First-principles data

formula & space group & case & functional & remark & result \\
\hline
atomic chlorine on the silicon-terminated (001) facet of NiSi in the MnP structure (one adatom per cell) & - & cleaved so that the top layer lies 0.59 Å above the next layer, (Ni), surface cell of 103 Å² & PBEsol + Boltzmann transport & the same calculation in r2SCAN missed its lab check on pure metals; the bare face reconstructs in this cell & diffuseness 1 - p of electron scattering (share of drift momentum lost, 0 if specular) 0.444; added resistivity times thickness per surface of a thick film (averaged over current directions) 7.70 μΩ cm nm; added resistivity times thickness per surface of a thick film (current along [010]) 9.05 μΩ cm nm; added resistivity times thickness per surface of a thick film (current along [100]) 6.38 μΩ cm nm; diffuse-scattering cross-section per defect 2.3 Å²; rise in resistivity times thickness over the clean surface's, scaled to one defect per nm² 0.41 μΩ cm nm \\
otherwise clean (10$\bar{1}$0) surface of β-Si$_{3}$N$_{4}$ at an adsorbed HCl coverage of 6.8 nm⁻² & - & reaction HCl(g) → HCl(surface, split or whole), 1.32 nm² slab cell & r²SCAN+rVV10 & not checked against measurements; a rebuilt layer, which a real surface needn't reach & mean reaction energy (from zero up to this coverage) -2.79 eV; mean reaction energy (from 4.5 per nm² up to this coverage) -0.65 eV \\
amorphous HfO2 with 6.7 OH per nm² & - & reaction O-H* + Zr(NMe2)4 → O-Zr(NMe2)3* + HNMe2 (Zr(NMe2)4 = tetrakis(dimethylamido)zirconium), 1.19 nm² cell & optB88-vdW//r²SCAN+rVV10 & not checked against measurements; one patch of a glass that a learned potential made & reaction energy (from the separated reactants to the adsorbed products) -2.18 eV; reaction energy (from the separated reactants to the separated products) -1.03 eV; reaction energy (from the separated reactants to the separated products, with the surface annealed) -2.04 eV; desorption energy of the gaseous product 1.15 eV \\
wurtzite gallium(III) nitride & - & Ca substituting for Ga, lowest-energy configuration for each charge state & DFT-HSE06 & not checked against measurements & change in formation energy at a hydrostatic volume change of -1.5% (charge 0) 213 meV; change in formation energy at a hydrostatic volume change of +1.5% (charge 0) -210 meV; change in formation energy at -2% biaxial strain in the (001) plane (charge 0) 458 meV; change in formation energy at +2% biaxial strain in the (001) plane (charge 0) -500 meV; change in formation energy at -1% strain under uniaxial stress along [100] in the most favourable orientation (charge 0) 75 meV; change in formation energy at +1% strain under uniaxial stress along [100] in the most favourable orientation (charge 0) -89 meV \\
bare MgO(100) & - & etch step *Mg + *OH + HCl(g) → *Mg-Cl + H2O(g) (HCl turning OH into H2O; once the site has reacted with 1 HCl), 1.41 nm² cell & HSE06-D3(BJ)//r²SCAN+rVV10 & not checked against measurements; the product is barely a minimum & reverse barrier (from the adsorbed products) 0.02 eV \\
gas-phase DEA channel InH$_{2}$(NH$_{3}$) + e⁻ → InH(NH$_{3}$)⁻ (as loosely bound fragments) + H & - & - & r²SCAN-D4//ωB97X-D3(BJ) & not checked against measurements & thermochemical threshold energy at 0 K 1.54 eV \\
an N dangling bond (backed by two Ga and one Al) near the interface of Si3N4 on the polar faces of Al0.25Ga0.75N & - & 0.9 Å into the Al0.25Ga0.75N from interface 2, the N face, (000-1), of Al0.25Ga0.75N against Si3N4, total charge 0, reaction: N• + H2 → N-H + H & RPBE + transition-state theory with a kT/h prefactor & one path at one site in one model; the released atom ends up bonded, not free; not checked against measurements & log10 of the zero-point-corrected forward rate per second (at 125 °C) 11.0; log10 of the zero-point-corrected forward rate per second (at 400 °C) 12.0; log10 of the zero-point-corrected reverse rate per second (at 125 °C) 4.8; log10 of the zero-point-corrected reverse rate per second (at 400 °C) 8.3 \\
amorphous indium gallium zinc oxide with an atomic ratio of In:Ga:Zn = 2:1:1 & - & O atom (of those within 4 Å) whose 1s level changes most at an O vacancy (charge +2) & HSE06 ΔSCF on r²SCAN geometries & not checked against measurements; a learned potential made the glass; without the cell's charged background, about 0.2 eV higher per unit of positive charge; some sites aren't minima in HSE06; some sites include a lasting rearrangement of the glass & core-level O 1s binding-energy shift (relative to its element's mean in the defect-free film, mean over 26 sites) 0.36 eV; core-level O 1s binding-energy shift (relative to its element's mean in the defect-free film, lowest of 26 sites) -1.04 eV; core-level O 1s binding-energy shift (relative to its element's mean in the defect-free film, highest of 26 sites) 1.16 eV; core-level O 1s binding-energy shift (relative to its element's mean in the defect-free film, mean over the 3 sites where it's bonded to 2 In and 1 Ga) 0.32 eV; core-level O 1s binding-energy shift (relative to its element's mean in the defect-free film, mean over the 3 sites where it's bonded to 2 In, 1 Ga and 1 Zn) 0.51 eV; core-level O 1s binding-energy shift (relative to its element's mean in the defect-free film, mean over the 3 sites where it's bonded to 2 In and 2 Zn) 0.34 eV \\
reduced-density amorphous InGaZnO$_{4}$ (ρ = 5.24 g cm⁻³) & - & O atom (bonded to 1 In, 1 Ga and 1 Zn; 3.58 Å from the defect) at an O vacancy (charge 0; the missing O was bonded to 1 Ga and 2 Zn; nearest metals Ga at 1.4 Å, Zn at 1.6 Å, Zn at 2.4 Å, Zn at 3.2 Å and In at 3.5 Å) & DFT-r2SCAN & not checked against measurements; a learned potential made the glass; with the core hole its sign may differ & initial-state O 1s binding-energy shift (relative to its element's mean in the defect-free film) 0.30 eV; initial-state O 1s binding-energy shift (relative to the same atom without the defect) -0.07 eV \\
clean AlN(10$\bar{1}$0) surface with an adsorbed Mo_5 cluster & - & no reaction with the surface & rev-vdW-DF2 & the same calculation in r2SCAN+rVV10 missed its lab check; a larger cell may hold a lower, longer shape & energy of the heaped or upright form less the flat-lying form 0.94 eV \\
clean Si(001)-(2×1) surface & - & band of the Ge-H stretch of GeH bonded to three Si (one mode per cell) at the reacting site after the step SiH4(g) → SiH3* + H* (at neighbouring atoms of two dimers in one row (bare Ge and bare Ge)), 2.4 nm² per periodic cell & r²SCAN+rVV10 & the product may have lower forms & harmonic wavenumber 2059 cm-1; anharmonic wavenumber (Morse estimate) 1979 cm-1; harmonic wavenumber with D in place of H 1466 cm-1 \\
orthorhombic rhodium monosilicide (RhSi) & Pnma & interstitial Si & RPBE & the same calculation in r2SCAN missed its lab check on diffusion in compounds & migration barrier (along b) 0.37 eV; activation energy of diffusion, formation plus migration (along b, stoichiometric crystal at 300 °C) 3.14 eV; migration barrier (along c) 0.37 eV; activation energy of diffusion, formation plus migration (along c, stoichiometric crystal at 300 °C) 3.14 eV \\
(0001)-oriented graphite & - & one impact of a neutral 42 eV Ar atom, incident along the normal, on a line that passes 0.08 Å from C at the top and 1.36 Å from C at the top, slab at 0 K, at the moment of the greatest force on the projectile & r²SCAN+rVV10 on r²SCAN geometries & not checked against measurements; one trajectory, not a mean & potential energy (relative to the slab at rest and the projectile far away) 20.04 eV \\
electron-attachment-induced fragmentation of vapor-phase CH$_{2}$FCN into CH$_{2}$CN⁻ and neutral F & - & parent molecule: fluoroacetonitrile & ωB97M-V//ωB97X-D3(BJ) & not checked against measurements & thermochemical threshold energy at 0 K 2.66 eV \\
oxidation of the Ge-H bond in the SiGe cluster model GeH(SiH$_{3}$)F-H by aqueous peracetic acid & - & 3 extra explicit H2O, [etchant] = 1 M, multistep oxidation pathway & LC-ωPBE-D3(BJ)/SMD//B3LYP-D4 & this method missed its lab check & Gibbs energy of the reactant complex relative to the separated reactants (25 °C) 21.4 kJ/mol; Gibbs energy of the intermediate relative to the separated reactants (adduct, 25 °C) 19.8 kJ/mol; Gibbs energy of the second transition state relative to the separated reactants (Ge-O forms, H-O forms, Ge-H breaks and O-O breaks, 25 °C) 153.5 kJ/mol; Gibbs energy of the product complex relative to the separated reactants (25 °C) -367.1 kJ/mol \\
the Σ11 (77-1)/(-5-57)[1-10] asymmetric tilt grain boundary in fcc Ir & - & - & RPBE & not checked against measurements & work of separation 3.45 J/m² \\
the aqueous cleavage of the Si-O bond of Si(OH)2-O in the ring Si(OH)2O(Si(OH)2O)3 (a cluster model of SiO2) by HF with H3O⁺ & - & 3 further explicit waters, etchant at 1 mol/L, its parts already together, associative path & ωB97M-V/SMD//B3LYP-D4 & this method missed its lab check & electronic energy of the third intermediate relative to the separated reactants (adduct) -44.7 kJ/mol; electronic energy of the fourth transition state relative to the separated reactants (Si-O breaks) -47.0 kJ/mol; electronic energy of the product complex relative to the separated reactants -72.0 kJ/mol \\
the reaction RuO(chd)* → Ru(chd)* + O* on Ru(10-15) & - & chd: 1,3-cyclohexadiene & optB88-vdW//rev-vdW-DF2 & this method puts whole depositions too far uphill & reaction energy (each species adsorbed separately) -0.52 eV \\
a-Al$_{2}$O$_{3}$ with a surface OH coverage of 7.2 per nm² & - & inhibitor layer of benzenethiol (bound by PhSH + OH* → C6H5S* + H2O), in-plane cell area 1.11 nm² & optB88-vdW//r²SCAN+rVV10 & r2SCAN+rVV10 missed its lab check on layers' densities and losses; one patch of a glass that a learned potential made; the slab has a lower form & reaction energy per added molecule (from 0 to 0.9 per nm²) -0.30 eV; reaction energy per added molecule (from 0.9 to 1.8 per nm²) -0.16 eV \\
quartz (silicon dioxide) & P3$_{2}$21 & B substituting for Si neighboring S substituting for O, charge 0, C1 symmetry, atom: the defect's B, with 3 O as neighbours & DFT-r2SCAN & - & on-site force constant (stiffest axis, with all other atoms held) 47.2 eV/Å²; on-site force constant (middle axis, with all other atoms held) 46.1 eV/Å²; on-site force constant (softest axis, with all other atoms held) 8.46 eV/Å² \\
bare SrO-terminated tetragonal SrTiO$_{3}$(001) & - & etch step *OH + *OH → *O + H2O(g) (H2O forming from OH and a neighbouring OH; once the site has reacted with 2 HCl), 1.21 nm² slab cell & RPBE//r²SCAN+rVV10 & not checked against measurements; a higher saddle may lie on the way; the initial surface may have a lower form; the product is barely a minimum; the saddle covers only a later part of the step; the saddle covers only part of the step & reverse barrier (from the adsorbed products) 0.04 eV \\
cubic indium(III) phosphide & F$\bar{4}$3m & B substituting for In, neutral, defect concentration 1 × 10²⁰ cm⁻³ & r²SCAN + T-matrix and Boltzmann transport & this method missed its lab check & lattice thermal conductivity at 300 K (free paths limited by boundaries to 20 nm) 3.56 W/(m K); lattice thermal conductivity at 300 K (free paths limited by boundaries to 100 nm) 7.55 W/(m K); lattice thermal conductivity at 300 K (free paths limited by boundaries to 1000 nm) 15.2 W/(m K) \\
gas-phase dissociation SiPhF2 → SiPhF + F & - & - & PBE0-D3(BJ)//ωB97X-D3(BJ) & not checked against measurements & bond dissociation energy at 0 K 5.06 eV \\
neutral S atom interacting with a neutral I atom in vacuum & - & pair energy minus the sum of the isolated-atom energies, lowest state found & scalar-relativistic r²SCAN & not checked against measurements & interaction energy (1.2 Å apart) 71.31 eV; interaction energy (1.3 Å apart) 47.33 eV; interaction energy (1.4 Å apart) 30.44 eV; interaction energy (1.5 Å apart) 18.76 eV; interaction energy (1.6 Å apart) 10.85 eV; interaction energy (1.8 Å apart) 2.158 eV \\